First-principles data

Q: What does mBEEF give for Au₂Ag₆Te₃Se (space group R3)?
A: The calculated electronic band gap is 0.44 eV.

Task: estimate the MS-PBEl result for Fe₃VZr₂ (space group R3̄m) (at 16 GPa) (remark: doubtful).
Answer: atomic volume 13.3 Å3/atom

Q: What does r2SCAN+D3(BJ) give for W2SnS3Se3 (space group Cm)?
A: The frequency of the lowest Γ-point optical mode (negative values denote imaginary frequencies) is 51.18 cm-1.

Q: What does optB86b-vdW give for Zn₂AgSrSi₂ (space group P3̄m1)?
A: The formation energy from the elements is -0.14 eV atom⁻¹.